Computed values

a free-standing (10-10) film of 6 cation layers cut from wurtzite (P63mc) ZnO, 2×1 cell, bare, doped with 1 Ga for Zn and 1 N for O per 34 Å² cell, dopants in the outermost cation layer by r²SCAN+rVV10 (remark: not checked against measurements) => min. Ga–N dist. 1.85 Å, average change in host bond vectors far from the dopant sites 0.00 Å